Compound  Symmetry  Functional  Result
Li$_{2}$CeS$_{3}$  C2/m  r²SCAN  electron DOS effective mass 29 m_0; N$_{C}$ (300 K) 3.8e+21 per cm³; gap to the next-higher conduction band 0.00 eV; m$_{h}$* 2.2 m_0; hole DOS mass m$_{dh}$ 9.5 m_0; effective density of states for holes at T = 300 K 7.3e+20 per cm³
C$_{10}$H$_{9}$ClCuN$_{2}$O$_{5}$  C2/m  r²SCAN+rVV10  electron DOS effective mass 12 m_0; N$_{C}$ (300 K) 1e+21 per cm³; CB1–CB2 separation within the CBM spin channel 0.04 eV; absolute energy difference between the majority- and minority-spin conduction band edges 0.06 eV; hole DOS mass m$_{dh}$ 12 m_0; effective density of states for holes at T = 300 K 1e+21 per cm³
luzonite Ga$_{3}$AlAs$_{4}$  P-43m  r²SCAN  electron DOS effective mass 0.088 m_0; N$_{C}$ (300 K) 6.6e+17 per cm³; gap to the next-higher conduction band 0.41 eV; m$_{h}$* 0.40 m_0; hole DOS mass m$_{dh}$ 1.4 m_0; effective density of states for holes at T = 300 K 4.4e+19 per cm³
C2H2CdClN3  #15  r²SCAN+rVV10  electron DOS effective mass 0.62 m_0; N$_{C}$ (300 K) 1.2e+19 per cm³; gap to the next-higher conduction band 0.45 eV; m$_{h}$* 3.8 m_0; hole DOS mass m$_{dh}$ 3.2 m_0; effective density of states for holes at T = 300 K 1.5e+20 per cm³
RbBaMnS$_{4}$  P2$_{1}$/m  r²SCAN+rVV10  electron DOS effective mass 0.68 m_0; N$_{C}$ (300 K) 1.4e+19 per cm³; CB1–CB2 separation within the CBM spin channel 0.20 eV; absolute energy difference between the majority- and minority-spin conduction band edges 0.93 eV; m$_{h}$* 1.6 m_0; hole DOS mass m$_{dh}$ 1.6 m_0
AgZnInSe$_{3}$  Cm  r²SCAN+rVV10  electron DOS effective mass 0.084 m_0; N$_{C}$ (300 K) 6.1e+17 per cm³; gap to the next-higher conduction band 2.28 eV; m$_{h}$* 0.66 m_0; hole DOS mass m$_{dh}$ 2.2 m_0; effective density of states for holes at T = 300 K 7.9e+19 per cm³
MnOF  Imma  r²SCAN+U  electron DOS effective mass 3.8 m_0; N$_{C}$ (300 K) 1.9e+20 per cm³; CB1–CB2 separation within the CBM spin channel 0.13 eV; m$_{h}$* 3.3 m_0; hole DOS mass m$_{dh}$ 16 m_0; effective density of states for holes at T = 300 K 1.6e+21 per cm³
KNaThF$_{6}$  P-3  r²SCAN  electron DOS effective mass 9.3 m_0; N$_{C}$ (300 K) 7.1e+20 per cm³; gap to the next-higher conduction band 0.10 eV; m$_{h}$* 14 m_0; hole DOS mass m$_{dh}$ 22 m_0; effective density of states for holes at T = 300 K 2.6e+21 per cm³
Sr2NbN3  C2/c  r²SCAN  electron DOS effective mass 0.89 m_0; N$_{C}$ (300 K) 2.1e+19 per cm³; gap to the next-higher conduction band 0.87 eV; m$_{h}$* 0.68 m_0; hole DOS mass m$_{dh}$ 0.97 m_0; effective density of states for holes at T = 300 K 2.4e+19 per cm³
C$_{20}$H$_{18}$I$_{2}$N$_{2}$O$_{6}$Pd  P-1  r²SCAN+rVV10  electron DOS effective mass 3.4 m_0; N$_{C}$ (300 K) 1.6e+20 per cm³; gap to the next-higher conduction band 0.17 eV; m$_{h}$* 4.1 m_0; hole DOS mass m$_{dh}$ 5.9 m_0; effective density of states for holes at T = 300 K 3.6e+20 per cm³
CdTl2SnPo4  I-42m  r²SCAN+rVV10  electron DOS effective mass 0.35 m_0; N$_{C}$ (300 K) 5.3e+18 per cm³; gap to the next-higher conduction band 1.81 eV; m$_{h}$* 0.36 m_0; hole DOS mass m$_{dh}$ 0.43 m_0; effective density of states for holes at T = 300 K 7e+18 per cm³
Cs$_{2}$MgGeTe$_{4}$  I-42m  r²SCAN+rVV10  electron DOS effective mass 0.49 m_0; N$_{C}$ (300 K) 8.7e+18 per cm³; gap to the next-higher conduction band 2.29 eV; m$_{h}$* 0.89 m_0; hole DOS mass m$_{dh}$ 1.7 m_0; effective density of states for holes at T = 300 K 5.4e+19 per cm³
C$_{30}$H$_{40}$Br$_{2}$O$_{2}$S$_{2}$  P-1  r²SCAN+rVV10  electron DOS effective mass 6.4 m_0; N$_{C}$ (300 K) 4e+20 per cm³; gap to the next-higher conduction band 0.00 eV; m$_{h}$* 18 m_0; hole DOS mass m$_{dh}$ 6.7 m_0; effective density of states for holes at T = 300 K 4.4e+20 per cm³
SmDy$_{3}$S$_{6}$  P2$_{1}$/m  r²SCAN  electron DOS effective mass 0.87 m_0; N$_{C}$ (300 K) 2e+19 per cm³; gap to the next-higher conduction band 0.59 eV; m$_{h}$* 0.75 m_0; hole DOS mass m$_{dh}$ 1.0 m_0; effective density of states for holes at T = 300 K 2.6e+19 per cm³
Rb$_{2}$TiVS$_{4}$  Fddd  r²SCAN+rVV10  electron DOS effective mass 2.3 m_0; N$_{C}$ (300 K) 8.7e+19 per cm³; CB1–CB2 separation within the CBM spin channel 0.00 eV; absolute energy difference between the majority- and minority-spin conduction band edges 0.05 eV; m$_{h}$* 2.3 m_0; hole DOS mass m$_{dh}$ 3.2 m_0
LaPO4  I41/amd  r²SCAN  electron DOS effective mass 11 m_0; N$_{C}$ (300 K) 8.5e+20 per cm³; gap to the next-higher conduction band 0.00 eV; m$_{h}$* 3.7 m_0; hole DOS mass m$_{dh}$ 5.8 m_0; effective density of states for holes at T = 300 K 3.5e+20 per cm³
ZnNiHfO$_{4}$  Imma  r²SCAN+U  electron DOS effective mass 0.38 m_0; N$_{C}$ (300 K) 6e+18 per cm³; CB1–CB2 separation within the CBM spin channel 0.42 eV; m$_{h}$* 2.2 m_0; hole DOS mass m$_{dh}$ 6.3 m_0; effective density of states for holes at T = 300 K 3.9e+20 per cm³
ZnScCrO4  Imma  r²SCAN+U  electron DOS effective mass 2.5 m_0; N$_{C}$ (300 K) 9.8e+19 per cm³; CB1–CB2 separation within the CBM spin channel 0.00 eV; m$_{h}$* 3.3 m_0; hole DOS mass m$_{dh}$ 3.6 m_0; effective density of states for holes at T = 300 K 1.7e+20 per cm³
NaLiMgSe$_{2}$  P3m1  r²SCAN  electron DOS effective mass 0.24 m_0; N$_{C}$ (300 K) 2.9e+18 per cm³; gap to the next-higher conduction band 2.12 eV; m$_{h}$* 1.7 m_0; hole DOS mass m$_{dh}$ 3.5 m_0; effective density of states for holes at T = 300 K 1.6e+20 per cm³
Fr$_{2}$NaPmCl$_{6}$  Fm-3m  r²SCAN+rVV10  electron DOS effective mass 4.1 m_0; N$_{C}$ (300 K) 2.1e+20 per cm³; gap to the next-higher conduction band 0.00 eV; m$_{h}$* 2.6 m_0; hole DOS mass m$_{dh}$ 9.8 m_0; effective density of states for holes at T = 300 K 7.7e+20 per cm³
Ba$_{4}$GaTaO$_{8}$  Cmmm  r²SCAN  electron DOS effective mass 0.81 m_0; N$_{C}$ (300 K) 1.8e+19 per cm³; gap to the next-higher conduction band 0.36 eV; m$_{h}$* 2.3 m_0; hole DOS mass m$_{dh}$ 7.1 m_0; effective density of states for holes at T = 300 K 4.7e+20 per cm³
RaFe$_{2}$S$_{4}$  I4/m  r²SCAN  electron DOS effective mass 8.3 m_0; N$_{C}$ (300 K) 6e+20 per cm³; CB1–CB2 separation within the CBM spin channel 0.05 eV; m$_{h}$* 1.9 m_0; hole DOS mass m$_{dh}$ 6.4 m_0; effective density of states for holes at T = 300 K 4.1e+20 per cm³
K3PaSn2S6  C2/m  r²SCAN+rVV10  electron DOS effective mass 16 m_0; N$_{C}$ (300 K) 1.6e+21 per cm³; gap to the next-higher conduction band 0.08 eV; m$_{h}$* 0.91 m_0; hole DOS mass m$_{dh}$ 2.4 m_0; effective density of states for holes at T = 300 K 9.2e+19 per cm³
Ba2OSe  Pnma  r²SCAN+rVV10  electron DOS effective mass 0.46 m_0; N$_{C}$ (300 K) 7.9e+18 per cm³; gap to the next-higher conduction band 0.24 eV; m$_{h}$* 2.7 m_0; hole DOS mass m$_{dh}$ 3.5 m_0; effective density of states for holes at T = 300 K 1.6e+20 per cm³
CdPaTaO$_{6}$  P-31c  r²SCAN  electron DOS effective mass 18 m_0; N$_{C}$ (300 K) 1.9e+21 per cm³; gap to the next-higher conduction band 0.00 eV; m$_{h}$* 2.2 m_0; hole DOS mass m$_{dh}$ 4.5 m_0; effective density of states for holes at T = 300 K 2.4e+20 per cm³
Y$_{3}$CmV$_{4}$O$_{16}$  C222  r²SCAN  electron DOS effective mass 0.81 m_0; N$_{C}$ (300 K) 1.8e+19 per cm³; CB1–CB2 separation within the CBM spin channel 0.37 eV; absolute energy difference between the majority- and minority-spin conduction band edges 0.05 eV; m$_{h}$* 14 m_0; hole DOS mass m$_{dh}$ 11 m_0
PbCuAsS3  Pmn21  r²SCAN  electron DOS effective mass 0.84 m_0; N$_{C}$ (300 K) 1.9e+19 per cm³; gap to the next-higher conduction band 0.17 eV; m$_{h}$* 0.95 m_0; hole DOS mass m$_{dh}$ 1.2 m_0; effective density of states for holes at T = 300 K 3.5e+19 per cm³
Tl$_{3}$IBr$_{2}$  P-3m1  r²SCAN+rVV10  electron DOS effective mass 0.66 m_0; N$_{C}$ (300 K) 1.4e+19 per cm³; gap to the next-higher conduction band 1.58 eV; m$_{h}$* 0.42 m_0; hole DOS mass m$_{dh}$ 0.83 m_0; effective density of states for holes at T = 300 K 1.9e+19 per cm³
C$_{13}$H$_{18}$N$_{4}$O$_{3}$S  P-1  r²SCAN+rVV10  electron DOS effective mass 6.7 m_0; N$_{C}$ (300 K) 4.3e+20 per cm³; gap to the next-higher conduction band 0.00 eV; m$_{h}$* 6.6 m_0; hole DOS mass m$_{dh}$ 6.0 m_0; effective density of states for holes at T = 300 K 3.7e+20 per cm³
CaAgBiSe$_{3}$  P2$_{1}$/m  r²SCAN+rVV10  electron DOS effective mass 0.69 m_0; N$_{C}$ (300 K) 1.4e+19 per cm³; gap to the next-higher conduction band 0.38 eV; m$_{h}$* 1.1 m_0; hole DOS mass m$_{dh}$ 3.0 m_0; effective density of states for holes at T = 300 K 1.3e+20 per cm³
MgSe  P6$_{3}$/m  r²SCAN+rVV10  electron DOS effective mass 0.28 m_0; N$_{C}$ (300 K) 3.7e+18 per cm³; gap to the next-higher conduction band 0.91 eV; m$_{h}$* 3.7 m_0; hole DOS mass m$_{dh}$ 9.2 m_0; effective density of states for holes at T = 300 K 7e+20 per cm³
LaCoAsO$_{6}$  C2  r²SCAN+U  electron DOS effective mass 7.0 m_0; N$_{C}$ (300 K) 4.6e+20 per cm³; CB1–CB2 separation within the CBM spin channel 0.75 eV; absolute energy difference between the majority- and minority-spin conduction band edges 0.22 eV; m$_{h}$* 2.9 m_0; hole DOS mass m$_{dh}$ 1.7 m_0